Simulation summary

Q: What does r2SCAN + SOC give for Cr1 Cu2 Na2 Se4 (C2/m, monoclinic)?
A: The orbital contribution to the Cr magnetic moment with spins oriented along [0.01 0 1] is -0.004 μ_B and the orbital contribution to the Cr magnetic moment with spins oriented along [1 0 0.70] is 0.002 μ_B.

Q: What does r2SCAN + SOC give for Al3 Ti1 Y2 (R-3m, rhombohedral)?
A: The orbital contribution to the Ti magnetic moment with spins oriented along the c axis is -0.012 μ_B.